Simulation summary

crystal, space group, case, theory, remark, result
alpha-quartz SiO₂(10-10) carrying 7.6 vicinal silanols per square nanometre, -, "band of the Si-O stretch of OH bonded to Si (the lower in wavenumber of 2 such; 5 modes per cell), 1.3 nm² supercell", r²SCAN+rVV10, such values missed their lab check in r2SCAN+rVV10, intensity-weighted average harmonic wavenumber 897 cm^-1; harmonic band position after H → D exchange 890 cm^-1
2H-tungsten disulfide, No. 194, "pair made of a missing W atom and a C-on-S substitution (VW–CS), 2H polytype, at the measured lattice, charge 0, C1 symmetry, local vibrational mode: the highest of 6", HSE06, -, harmonic frequency ω 875 cm^-1